Calculated properties

r2SCAN + Landauer transport predicts that O at the (310)[001] Σ5 STGB of bcc Mo (interstitial, 6.37 solute atoms/nm²) (remark: this method missed its lab check on pure metals' clean boundaries) has a segregation-induced change in GB specific resistance of 0.338 fΩ m², a specific resistance (resistance × area) of 1.00 fΩ m², a mean electron reflection probability of 55.2 % and a Landauer G/A of 0.5500 ×10¹⁵ S/m².
PBEsol ΔSCF on r2SCAN+rVV10 geometries gives a C atom (in CH3; bonded to 3 H, and to Ir of the surface) of reacted ZnMe2 (split into CH3Zn (on Ir) and CH3 (on Ir)) on clean Ir(111) (surface concentration Γ = 0.98 nm⁻²) (remark: not checked against measurements; other products may be lower) a core-level C 1s binding-energy shift (relative to C bonded to 3 H and Zn in gaseous ZnMe2, after adding the adsorbate-free surface's work function) of -1.35 eV.
ωB97M-V/SMD//B3LYP-D4 gives Si–C scission (cluster: SiF₃-CH₃, model for: low-k OSG, etchant: aq. OH⁻) (no further explicit waters, etchant at 1 mol/L, associative path) (remark: this method missed its lab check; with so few waters the separated reactants lie too high, so the etchant seems too reactive) a Gibbs free energy of the reactant complex relative to the separated reactants at 25 °C of 18.4 kJ mol⁻¹, a ΔG of TS1 for Si-O bond formation at 25 °C with respect to the separate reactants of 24.1 kJ mol⁻¹, a free energy ΔG of the reaction intermediate referenced to infinitely separated reactants (adduct, 25 °C) of -100.0 kJ mol⁻¹, a G(TS2) − ΣG(isolated reactants) for Si–C bond breaking with H transfer at 25 °C of 52.4 kJ mol⁻¹ and a Gibbs energy ΔG of the post-reactive complex relative to the reactants at infinite separation (25 °C) of -159.5 kJ mol⁻¹.
HSE06 ΔSCF on r2SCAN+rVV10 geometries predicts that a surface O atom (bonded to Si, and to Si of the adsorbate; level with the adsorbate-free surface's top heavy atom) beside the adsorbed product of the step O-H* + SiH2(NEt2)2 → O-SiH2(NEt2)* + HNEt2 on hydroxylated α-cristobalite SiO₂(101) (single silanols, 4.9 OH/nm²) (surface concentration Γ = 0.61 nm⁻²) (remark: its lab check passed, but had no case like this; the product may have lower forms) has an O 1s core ionization energy (relative to the vacuum level of the surface with no adsorbate, calibrated using one experimental peak) of 537.90 eV and an oxygen 1s core-electron binding energy shift (ΔCEBE) from the same level in the substrate of -0.05 eV.
RPBE gives N at the asymmetric 31° grain boundary (-5 -3 4)/(-3 2 1) in θ-CuAl2 (lowest-energy configuration found, 3.63 solute atoms/nm²) (remark: not checked against measurements; the solute changed the boundary's structure) a mean E_seg per solute atom (vs. most stable site in bulk CuAl₂, negative = bound) of -0.30 eV.
r2SCAN+rVV10 gives the reaction Ta-O + H2 → Ta-H + H-O of one molecule with one Ta-O bond in amorphous Ta2O5 (lowest found in a search over such bonds) (remark: this method missed its lab check on reaction energies; a learned potential made the glass; the search is unsure in glasses with a metal; reducing the cations instead may be far more favourable; the attacked bond doesn't fully break) an energy of reaction from the separated gas molecule and glass, negative when energetically favored of 0.17 eV.
DFT-r2SCAN gives a pair of substitutional silicon (replacing copper) and interstitial carbon atoms in copper [Fm3̄m] (108-atom host supercell) (remark: not checked against measurements) a binding energy of the lowest-energy configuration found (positive = attractive) of 0.081 eV.
DFT-r2SCAN predicts that nitrogen incorporated in place of oxygen in the amorphous InGaZnO₄ network (O site, original bond lengths Ga–O 1.89 Å, Zn–O 2.07 and 2.15 Å, In–O 2.13 Å, E_F at the CBM, referenced to ½N₂ and ½O₂) (remark: a learned potential made the glass; not checked against measurements, and a related check on crystals missed; a single hole may be bound too weakly; one site in one model) has a formation energy of the defect in the 0 charge state of 4.55 eV.
DFT-r2SCAN gives an Ru atom dissolved interstitially in amorphous TiB₂ (inserted into the largest voids, then relaxed, average over sites) (remark: a learned potential made the glass) a q_Bader(Ru) at the lowest-barrier saddle point of -0.34 e, a volume assigned to ruthenium by Bader partitioning at the transition state of the lowest-activation-energy hop of 16.3 Å3, a m_Ru at the transition state (TS) of the lowest-barrier hop of 0.0 Bohr magnetons and a minimum Ru–neighbour separation at the saddle point of the most facile hop of 2.05 Å.
transition-state theory on rev-vdW-DF2//r2SCAN+rVV10 gives the etch step F2(g) → F (on a further Si) + F (on its neighbour Ge and a further Si), with the surface's Ge-Si parted (the first reaction of F2 near the Ge-Ge back bond of (*Ge)2GeF2; once the site has reacted with 1 F2) on Si₀.₅Ge₀.₅(100)-(2×1), with one F on each dimer atom (1.22 nm^2 surface supercell) (remark: r2SCAN+rVV10 missed its lab check on barriers; another bond may react more easily; one random arrangement of the alloy; the saddle may be that of another motion) a log10 of the rate per vacant site in s⁻¹ for barrier crossing from the gas phase, 1 Torr and 25 °C of 4.2, a log10 of the rate per vacant site in s⁻¹ for barrier crossing from the gas phase, 1 Torr and 250 °C of 3.9 and a log10 of the rate per vacant site in s⁻¹ for barrier crossing from the gas phase, 1 Torr and 600 °C of 3.9.
rev-vdW-DF2 on r2SCAN+rVV10 geometries predicts that the reaction Si-O + H2O → Si-OH + H-O of one molecule with one Si-O bond in amorphous ZrSiO4 (at one 1.67 Å bond picked as typical, with the attacked Si bonded to 4 O, and the leaving O to 1 Si and 2 Zr at angles of 126° and 129° to the bond) (remark: barely checked against measurements; a learned potential made the glass; other bonds change too; probably about 0.2 eV too low, to judge by coupled cluster on molecules; the search is unsure in glasses with a metal; includes the molecule's move from another atom, where it may react more easily; the attacked bond doesn't fully break) has an activation energy E_a from the lowest-energy pre-reaction state at the bond of 2.10 eV.
harmonic transition-state theory on RPBE//rev-vdW-DF2 gives dissociation of adsorbed Al(CH₂CHCH₂) into Al* and CH₂CHCH₂* on Al/Rh-terminated RhAl(110) a log10(k_1/s⁻¹), forward step, T = 200 °C of -0.8, a log10(k_1/s⁻¹), forward step, T = 300 °C of 1.3, a log10(k_1/s⁻¹), forward step, T = 400 °C of 2.7 and a log10 of the reverse rate constant in s⁻¹ at 300 °C, per site at unit coverages of 6.3.
TASK gives CrB-type tantalum monoboride (remark: not checked against measurements) a ρ₀λ product along a (constant mean free path approximation) of 19.5 ×10⁻¹⁶ Ω m², a b-axis ρ₀λ figure of merit in the constant-mean-free-path approximation of 13.1 ×10⁻¹⁶ Ω m², a c-axis ρ₀λ figure of merit in the constant-mean-free-path approximation of 13.0 ×10⁻¹⁶ Ω m² and a ρλ averaged over directions at constant λ of 14.7 ×10⁻¹⁶ Ω m².
DFT-r2SCAN predicts that MoSi2 [I4/mmm] (C11b structure, in biaxial tension in (001), equal strains in the plane, free along its normal) has a through-thickness strain at 0.8% equibiaxial strain of -0.3 %, a through-thickness strain at 2% equibiaxial strain of -0.6 %, a through-thickness strain at 4% equibiaxial strain of -1.1 %, a through-thickness strain at 6% equibiaxial strain of -1.6 %, a through-thickness strain at 8% equibiaxial strain of -2.1 % and a through-thickness strain at 10% equibiaxial strain of -2.5 %.
rev-vdW-DF2//r2SCAN+rVV10 gives the reaction O-H* + MoO2Cl2 → O-MoO2Cl* + HCl (first ligand exchange) on germanium (100)-(2×1) surface passivated with one OH and one H per dimer, OH groups in a line on one side of the dimer row (periodic surface cell, 1.28 nm²) (remark: not checked against measurements) a ΔE_ads before reaction (negative if bound) of -1.04 eV, a ΔE_rxn from the separated reactants to the separated products of -0.34 eV, a reaction energy ΔE, separated reactants → adsorbed products (before desorption) of -0.55 eV and a ΔE_des of the gaseous product of 0.21 eV.
DFT-r2SCAN predicts that slip by 1/2[11̄0] on the (111) plane in nickel disilicide [Fm3̄m] (interplanar spacing at the slip plane 1.58 Å, 2% biaxial tensile strain in the slip plane) (remark: not checked against measurements) has an unstable SFE with out-of-plane relaxation only of 1102 mJ/m², a position of the unstable stacking fault as a fraction of the slip vector (normal relaxation only) of 0.5 and a τ_max (relaxed only along the normal) of 12.95 GPa.
r2SCAN+rVV10 gives the band of the symmetric B-Cl stretch of Cl bonded to B (mixed with the motion of the slab's own bonds; Si-B stretch of B bonded to two Cl and Si; one mode per cell) at the reacting site after the step Si-H* + BCl3 → Si-BCl2* + HCl on H–Si(100)(2×1) with one Si–H bond per dimer atom (supercell cross-section 1.2 nm²) (remark: the product may have lower forms) a mean bond distance of the stretching bonds of 1.750 Å and a bond-projected interatomic force constant in Cartesian coordinates of 17.1 eV/Å².
ωB97M-V//ωB97X-D3(BJ) gives the gas-phase dissociation InEt2(hmds)⁺ → InEt(hmds)⁺ + C2H5 (hmds: bis(trimethylsilyl)amido) (remark: not checked against measurements) a D(0 K) of 0.70 eV.
a collision-limit estimate on ωB97M(2)//PBE0-D3(BJ) with Lindemann falloff predicts that the gas-phase reaction SiH3OCH(CH3)2 → SiH2OCH(CH3)2 + H (remark: not checked against measurements) has a log10 of an upper bound on the rate constant in s⁻¹ at 300 °C, in 100 Pa of N₂ of -18.5.
r2SCAN with semicore states gives an O atom (bonded to 4 In at 2.11 to 2.45 Å) in amorphous ternary oxide containing indium and gallium in a mole ratio of 3 to 1 (quenched sample no. 2, free of defects) (remark: such values missed their lab check; a learned potential made the glass) an oxygen-17 quadrupolar coupling C_Q of 2.53 MHz.
rev-vdW-DF2//r2SCAN+rVV10 predicts that the reaction O(surface) + 2 HF(g) → 2 F(surface) + H2O(g) on fluorinated α-Al2O3(0001), with 15.3 bridging F per nm², after replacing 4.4 O per nm² by 2 F each (1.37 nm² cell) (remark: not checked against measurements; a rebuilt layer, which a real surface needn't reach) has an integral reaction energy at this coverage, averaged from zero coverage of -0.65 eV and a mean reaction energy between 2.9 nm⁻² and this coverage of -0.99 eV.
r2SCAN+rVV10 predicts that isolated Ag atom on defective free-standing ML 1H-WSe₂ (one V_Se, upper Se sublayer) (adsorption from the upper side, relaxed) has an Ag Bader charge of 0.04 e, a Hirshfeld spin moment of Ag of 0.08 Bohr magnetons, a total spin magnetic moment of 1 Bohr magnetons and a nearest-neighbor Ag–W distance of 2.77 Å.
ωB97M-V//ωB97X-D3(BJ) gives the abstraction NiCl₂(g) + CH₃(g) → NiCl(g) + CH₃Cl(g) (remark: this method missed its lab check on activation energies) a transition-state enthalpy at 298 K (relative to the separated reactants, doublet path, step 1 of 2) of -34.7 kJ/mol.
DFT-r2SCAN gives a pair of substitutional manganese (replacing aluminum) and interstitial oxygen atoms in aluminium [Fm3̄m] (108-site supercell, pair separation 3.41 Å, 2 common host neighbors, O coordinated by 4 Al) a magnetic moment on the Mn atom of 3.24 Bohr magnetons and a magnetic moment on the O atom of 0.01 Bohr magnetons.